PBEsol gives PtZn7 (Fm-3m) (+0.5% biaxial strain in the (110) plane) (remark: doubtful: the k-mesh, or the interpolation on it, may be too coarse) a strain energy per atom of 0.245 meV atom⁻¹ and an average in-plane stress (tensile positive) of 0.882 GPa.